Ca3SiO (Imma), -3.6% strain applied along the [010] axis by BEEF-vdW -> energy relative to the unstrained structure 10.25 meV per atom, uniaxial normal stress (compression negative) -4.297 GPa
TeSe3O (P1), -2% biaxial strain in the (010) plane by r2SCAN+D3(BJ)-ATM -> energy relative to the unstrained structure 1.524 meV per atom, mean in-plane stress (negative in compression) -0.497 GPa
In2BP3 (I-4m2), (001) biaxial strain, ε∥ = -1.5%, ε⊥ = 0 by PBEsol -> energy relative to the unstrained structure 5.570 meV per atom, mean in-plane stress (negative in compression) -2.912 GPa
HgZnCdSe3 (Cc), +2% strain applied along the [010] axis by r2SCAN+D3(BJ)-ATM -> energy relative to the unstrained structure 1.680 meV per atom, uniaxial normal stress (compression negative) 1.018 GPa